Computed values

## indium gallium oxide (amorphous, 2 In per 1 Ga), O atom (bonded to 4 In at 2.08 to 2.47 Å), defect-free, quenched sample 8
r2SCAN results
remark: such values missed their lab check; a learned potential made the glass
¹⁷O quadrupole coupling constant (C_Q): -1.71 MHz
asymmetry parameter η of the electric field gradient tensor: 0.69

## amorphous In-Ga-Zn oxide (In:Ga:Zn = 1:2:1), O atom (bonded to 3 In and 1 Ga; 3.16 Å from the defect) at an O vacancy (charge 0; the missing O was bonded to 1 In and 2 Ga; nearest metals Ga at 1.5 Å, Ga at 1.8 Å, In at 2.9 Å, In at 2.9 Å and Zn at 3.2 Å)
HSE06 on r²SCAN geometries results
remark: such values missed their lab check; a learned potential made the glass
¹⁷O quadrupole coupling constant (C_Q): 3.25 MHz